{"compound": "Sr3GeO5", "space_group": "P4/ncc", "system": "p-type transport", "method": "r2SCAN with spin–orbit coupling", "max. power factor/τ (T = 300 K) [×10¹⁰ W/(m K² s)]": 44, "max. power factor/τ (T = 600 K) [×10¹⁰ W/(m K² s)]": 56, "max. power factor/τ (T = 900 K) [×10¹⁰ W/(m K² s)]": 58}
{"compound": "silver permanganate", "space_group": "P21/c", "method": "r2SCAN with spin–orbit coupling", "remark": "The undoped crystal's own electrons and holes change the coefficient by 10 μV/K or more up to 10¹⁸ per cm³ at 600 K and up to 10²⁰ at 900 K, and the second set's often at heavier doping and lower temperature too. Those values hang on the gap, and on giving electrons and holes the same relaxation time. r2SCAN usually makes a gap too narrow. HSE06 gives these bands a gap of 1.41 eV", "intrinsic charge-carrier density (n_i, 600 K) [per cm³]": 6.1e+17, "intrinsic charge-carrier density (n_i, 900 K) [per cm³]": 1.3e+19}
{"compound": "Ruddlesden-Popper Al2Gd2SrO7", "method": "DFT-r2SCAN", "volume per atom [Å³ per atom]": 11.3}
{"compound": "Sn(IO3)4", "space_group": "P-1", "system": "at 300 K", "method": "r2SCAN+rVV10", "median MFP of heat-carrying phonons [nm]": 8.2, "median speed of heat-carrying phonons [km s⁻¹]": 2.1, "median lifetime of heat-carrying phonons [ps]": 3.9}
{"compound": "TiCrNiS4", "space_group": "Imma", "method": "DFT-r2SCAN", "F_vib(50 K) [meV/atom]": 44, "F_vib(100 K) [meV/atom]": 42, "F_vib(200 K) [meV/atom]": 29, "F_vib(298 K) [meV/atom]": 8, "F_vib(600 K) [meV/atom]": -101, "F_vib(1000 K) [meV/atom]": -302}
{"compound": "Cu2B2SeS3", "space_group": "C2", "system": "holes", "method": "HSE06 with spin–orbit coupling", "Seebeck coefficient (1e+18 cm⁻³ doping, 600 K) [μV/K]": 596, "Seebeck coefficient (1e+19 cm⁻³ doping, 600 K) [μV/K]": 400, "Seebeck coefficient (1e+20 cm⁻³ doping, 600 K) [μV/K]": 225, "Seebeck coefficient (1e+21 cm⁻³ doping, 600 K) [μV/K]": 117}
{"compound": "Li7Ge2", "space_group": "Cmmm", "system": "negative charge carriers (e⁻)", "method": "r2SCAN with spin–orbit coupling", "remark": "The undoped crystal's own electrons and holes change the coefficient by 10 μV/K or more up to 10²¹ per cm³ at 300 K, up to 10²¹ at 600 K and up to 10²¹ at 900 K, and the second set's often at heavier doping and lower temperature too. Those values hang on the overlap, and on giving electrons and holes the same relaxation time. r2SCAN can close a real gap. HSE06 gives these bands no gap", "Seebeck coefficient (1e+18 cm⁻³ doping, 600 K) [μV/K]": -9, "Seebeck coefficient (1e+19 cm⁻³ doping, 600 K) [μV/K]": -9, "Seebeck coefficient (1e+20 cm⁻³ doping, 600 K) [μV/K]": -9, "Seebeck coefficient (1e+21 cm⁻³ doping, 600 K) [μV/K]": -6}
{"compound": "ordered CdGeAs0.5P1.5", "space_group": "C2", "method": "DFT-r2SCAN", "specific heat c_v at 298 K [J/(g K)]": 0.335}
{"compound": "MgNaBO3", "space_group": "C2/c", "method": "DFT-r2SCAN", "mean α_L (100 K) [ppm/K]": 7.8, "mean α_L (200 K) [ppm/K]": 13.6, "mean α_L (300 K) [ppm/K]": 15.8, "mean α_L (400 K) [ppm/K]": 16.9}
{"compound": "SiTe2", "space_group": "Ibam", "method": "r2SCAN+rVV10 and r2SCAN", "wavenumber ν̃ of the most intense IR line [cm-1]": 325, "intensity of the strongest infrared line [km/mol]": 700, "sum of IR intensities [km/mol]": 833, "maximum polar LO phonon wavenumber [cm-1]": 391}
{"compound": "In5La3S12", "space_group": "Ia-3d", "system": "evaluated at temperature T = 600 K", "method": "r2SCAN+rVV10", "phonon thermal conductivity [W/mK]": 1.5, "lattice thermal conductivity κ_pure of isotopically pure material [W/mK]": 1.5, "lattice thermal conductivity at a grain size of 100 nm [W/mK]": 1.1, "phonon thermal diffusivity [mm²/s]": 0.92, "constant-volume heat capacity [MJ/(m³ K)]": 1.63, "C_v-weighted anharmonic phonon linewidth as % of frequency": 4.5}
{"compound": "CsAuNH3", "space_group": "C2/c", "method": "HSE06 with spin–orbit coupling", "ratio of electrical conductivity to relaxation time along the highest-conductivity axis at 600 K without doping [×10¹⁸ per Ω m s]": 0.00040, "ratio of electrical conductivity to relaxation time along the highest-conductivity axis at 900 K without doping [×10¹⁸ per Ω m s]": 0.022, "σ_2/τ (undoped, 600 K) [×10¹⁸ per Ω m s]": 0.00033, "σ_2/τ (undoped, 900 K) [×10¹⁸ per Ω m s]": 0.018, "electrical conductivity divided by relaxation time (undoped, third-best conducting axis, 600 K) [×10¹⁸ per Ω m s]": 9.1e-05, "electrical conductivity divided by relaxation time (undoped, third-best conducting axis, 900 K) [×10¹⁸ per Ω m s]": 0.0040}
{"compound": "cadmium sulfide", "space_group": "R3m", "system": "p-type transport", "method": "r2SCAN with spin–orbit coupling", "Seebeck coefficient (1e+18 cm⁻³ doping, 600 K) [μV/K]": 685, "Seebeck coefficient (1e+19 cm⁻³ doping, 600 K) [μV/K]": 488, "Seebeck coefficient (1e+20 cm⁻³ doping, 600 K) [μV/K]": 293, "Seebeck coefficient (1e+21 cm⁻³ doping, 600 K) [μV/K]": 118}
{"compound": "perovskite NaSbO3", "space_group": "Pnma", "system": "at 300 K", "method": "DFT-r2SCAN", "phonon frequency below which 50% of the heat is carried [cm-1]": 89, "phonon frequency below which 90% of the heat is carried [cm-1]": 266}
{"compound": "zinc-blende GaAs", "space_group": "F-43m", "method": "DFT-r2SCAN", "largest phonon frequency in the Brillouin zone [cm-1]": 287, "highest Γ-point LO phonon wavenumber [cm-1]": 287, "⟨ω_ph⟩ [cm-1]": 182, "Debye temperature from the first moment of the phonon density of states [K]": 349, "largest gap in the phonon spectrum [cm-1]": 0, "phonon zero-point energy E_ZP [meV/atom]": 33.8, "observed": "zone-centre LO phonon 291 cm⁻¹ (zincblende, 298 K, infrared reflectivity), Debye temperature 344 K (zincblende, 300 K)"}
{"compound": "CuNaPO4", "space_group": "P212121", "system": "evaluated at temperature T = 300 K", "method": "DFT-r2SCAN", "phonon thermal conductivity [W/mK]": 1.6, "lattice thermal conductivity κ_pure of isotopically pure material [W/mK]": 1.7, "lattice thermal conductivity at a grain size of 100 nm [W/mK]": 1.5, "phonon thermal diffusivity [mm²/s]": 0.67, "constant-volume heat capacity [MJ/(m³ K)]": 2.46, "C_v-weighted anharmonic phonon linewidth as % of frequency": 4.2}
{"compound": "Mg2CdZnS4", "space_group": "I-42m", "method": "DFT-r2SCAN", "maximum polar LO phonon wavenumber [cm-1]": 404}
{"compound": "Sn3Ba5", "space_group": "I4/mcm", "system": "p-type transport", "method": "HSE06 with spin–orbit coupling", "Seebeck coefficient (1e+18 cm⁻³ doping, 900 K) [μV/K]": 28, "Seebeck coefficient (1e+19 cm⁻³ doping, 900 K) [μV/K]": 30, "Seebeck coefficient (1e+20 cm⁻³ doping, 900 K) [μV/K]": 45, "Seebeck coefficient (1e+21 cm⁻³ doping, 900 K) [μV/K]": 35}
{"compound": "Cu2InAlSe3S", "space_group": "P1", "method": "DFT-r2SCAN", "enthalpy of formation [eV/atom]": -0.69}
{"compound": "Sr2Ge3O8", "space_group": "C2/m", "method": "DFT-r2SCAN", "static k value": 11.4}
{"compound": "zinc blende Ge0.5Si0.5", "method": "DFT-r2SCAN", "remark": "signs depend on the cell's orientation", "second-harmonic generation coefficient d14 [pm/V]": -5.74}
{"compound": "SrMg2FeH8", "space_group": "P-3m1", "system": "holes", "method": "r2SCAN with spin–orbit coupling", "remark": "The holes are so heavy that they may hop rather than move in bands, which the calculation assumes", "Seebeck coefficient (1e+18 cm⁻³ doping, 600 K) [μV/K]": 866, "Seebeck coefficient (1e+19 cm⁻³ doping, 600 K) [μV/K]": 667, "Seebeck coefficient (1e+20 cm⁻³ doping, 600 K) [μV/K]": 469, "Seebeck coefficient (1e+21 cm⁻³ doping, 600 K) [μV/K]": 271}
{"compound": "MgW2O6", "space_group": "Pmn21", "method": "r2SCAN+U and HSE06", "highest thickness-shear piezoelectric coupling K² [%]": 10.4, "largest thin-film piezoelectric coefficient e_31,f [C/m²]": 3.40, "maximum thin-film energy harvesting figure of merit [GPa]": 38.3}
{"compound": "TlSb4F13", "space_group": "I-4", "method": "DFT-r2SCAN", "root mean square atomic displacement (Tl, ∥ c, 298 K) [angstrom]": 0.163, "Tl RMS displacement ⊥ c at 298 K [angstrom]": 0.222, "root mean square atomic displacement (Sb, ∥ c, 298 K) [angstrom]": 0.149, "Sb RMS displacement ⊥ c at 298 K [angstrom]": 0.141, "root mean square atomic displacement (F, ∥ c, 298 K) [angstrom]": 0.175, "F RMS displacement ⊥ c at 298 K [angstrom]": 0.174}